{"formula": "GaN(0001):H", "case": "reaction AlCH3(g) → AlCH3* (adsorption of a growth species), three out of four top-layer atoms carry H, 1.05 nm² simulation cell", "xc": "HSE06-D3(BJ)//r2SCAN+rVV10", "remark": "not checked against measurements", "adsorption energy E(surface + adsorbate) − E(surface) − E(free adsorbate) [eV]": -3.03}